Compound  Symmetry  System  Method  Remark  Result  measured
matlockite-type BaFCl  P4/nmm  (100) surface, 6.5 Å film  PET-MAD-S 1.6 (machine-learned potential)  -  surface energy γ 0.5 J m-2  -
rhombohedral TiZrN2  #166  Hf atom occupying a Ti lattice site, substituted fraction x = 1/7  DFT (PBE)  -  average DOS within approximately ±0.4 eV of the Fermi level 0.403 states/eV per atom  -
orthorhombic MgGeP2(010) surface  #33  16.3 Å thick film  HSE06 hybrid DFT  -  computed band gap 2.1 eV  bulk MgGeP2 (sphalerite, F-43m): band gap = 2.0 eV
In4AlSb5  Cm  (010) surface, 6.9 Å film  SevenNet-l3i5 (machine-learned potential)  -  surface energy γ 0.3 J m-2  -
rhombohedral GeSb2S2Te2  #160  -  SevenNet-0 (machine-learned potential)  doubtful: it includes the strain energy of another functional's geometry  heat of formation -0.2 eV per atom  -
trigonal HgCdSe2(11-20) surface  #156  4.3 Å thick film  DFT (PBE)  doubtful: it includes the strain energy of another functional's geometry  surface energy γ 0.2 J m-2  -
ZB InP(110) surface  -  16.6 Å thick film  r2SCAN+rVV10  doubtful: it includes the strain energy of another functional's geometry  surface energy γ 0.9 J m-2  surface energy = 0.86 J/m² (single crystal, (110) face, indentation bend fracture)
tetragonal Ru2NbTi  #123  Ag atom occupying a Ti lattice site, doped with 12.5% silver and biaxially strained by +1% in the (001) plane  PBE+rVV10L  doubtful  average DOS within approximately ±0.4 eV of the Fermi level 0.675 states/eV per atom  -
B2 RuZr  #221  -  r2SCAN meta-GGA  -  average DOS within approximately ±0.4 eV of the Fermi level 0.278 states/eV per atom  -
monoclinic Al3Ag2(001) surface  #12  15.0 Å thick film  r2SCAN meta-GGA  doubtful: it includes the strain energy of another functional's geometry  surface energy γ 1.0 J m-2  -
tetragonal MoGeSi  #107  Cu atom occupying a Ge lattice site, doped with 20% copper  DFT-LDA  -  average DOS within approximately ±0.4 eV of the Fermi level 0.423 states/eV per atom  -
RhSi  P21/c  (001) surface, 10.2 Å film  DFT (PBE)  -  work function φ 4.6 eV  -
trigonal GeSi2  #164  neutral Si antisite on the Ge site, +1% biaxial strain in the (0001) plane (cubic {111}), 24-atom supercell  HSE06 hybrid DFT  -  computed largest energy gap near the Fermi level 1.135 eV; computed energy gap between occupied and unoccupied states 1.135 eV  -
monoclinic Ge2SeTe(010) surface  #8  6.1 Å thick film  r2SCAN meta-GGA  -  ionization energy 5.2 eV  -
BN  P-6m2  sheet, 2 layers  rVV10  doubtful  E_vac − E_CBM 1.4 eV  BN (cubic, F-43m): electron affinity = -0.3 eV
cubic Pt3Gd  #221  -  rev-vdW-DF2+U  -  total magnetic moment per atom 1.8 μ_B/atom  -
B2 GaCo(110) surface  -  10.2 Å thick film  MS2  -  average DOS within approximately ±0.2 eV of the Fermi level 0.530 states/eV per atom  -
Nb2Cr2CN  P4mm  -  SevenNet-0 (machine-learned potential)  without LO-TO splitting  highest-frequency Γ mode without LO–TO splitting 588 1/cm  -
α-cristobalite SiO2(001) surface  #92  7.0 Å thick film  HSE06@PBE  -  computed band gap 5.5 eV  bulk SiO2 (amorphous, fused silica): band gap = 9.0 eV (298 K)
hafnon (HfSiO4)  -  -  DFT (PBE)  -  heat of formation -3.1 eV per atom  formation enthalpy = -3.5422 eV/atom (hafnon (zircon structure), 298 K, drop solution calorimetry)
wurtzite ZnO(10-10) surface  -  11.4 Å thick film  DFT-LDA  -  E_vac − E_CBM 5.0 eV  electron affinity = 4.6 eV (single crystal, (10-10) face, sputtered and annealed, extrapolated to time zero after annealing, ARUPS)
orthorhombic Ti7Hf2(010) surface  #38  13.6 Å thick film  DFT-LDA  -  nearest-neighbor distance averaged over all atoms 2.657 Å; geometric slab thickness excluding atomic radii 11.33 Å; minimum interatomic distance 2.532 Å  -
zinc-blende AlSb  -  neutral Al antisite on the Sb site, periodic cell with 32 atoms  LAK  doubtful  net μ_spin per cell 0.242 μ_B; maximum site-projected spin moment 0.016 μ_B  -
rhombohedral GaInS2  #160  neutral In antisite on the Ga site, periodic cell with 28 atoms  PBE+D3(BJ)  -  average outward movement of the atoms coordinating the defect site 0.143 Å; greatest distance moved by any host atom 0.158 Å  -
wurtzite GeC  #186  neutral Ge self-interstitial, 48-site supercell, μ_Ge at the Ge-rich limit  PET-OMat-S (machine-learned potential)  -  defect formation enthalpy ΔHf 9.0 eV  -
Sn3PbTe4  Pm-3m  -  r2SCAN+rVV10  -  bulk modulus B0 46 GPa  -
trigonal CuLi5Cl6  #156  Mg atom occupying a Li lattice site (site 2 of 5), substituted fraction x = 1/15  DFT (PBE)  -  cell length a 3.966 Å; c-axis lattice parameter 18.95 Å; avg. dopant–NN distance (4 neighbors) 2.505 Å; atomic volume change ΔΩ/Ω0 2.754 %  -
Ga2TeS  -  free-standing 2D crystal  HSE06 hybrid DFT  doubtful  E_vac − E_CBM 3.8 eV  -
γ-Ni2SiO4  -  Sb atom occupying a Si lattice site, substituted fraction x = 1/4  MS2  -  computed largest energy gap near the Fermi level 0.219 eV; computed energy gap between occupied and unoccupied states 0.000 eV  -
orthorhombic GeSi5(100) surface  #44  5.8 Å film with H-terminated surfaces  PET-MAD-S 1.6 (machine-learned potential)  -  surface energy γ relative to the bulk crystal and gas-phase H2 0.269 J m-2  -
Ga3Al2As5  Cm  Ge substituting for Ga (site 1 of 3), 1 in 9  SCAN  doubtful: it includes the strain energy of another functional's geometry  substitution energy 1.4 eV  -
rhombohedral WSSe  #160  free-standing 2D crystal, 1 layer thick  DFT-LDA  doubtful  ionization energy 5.3 eV  -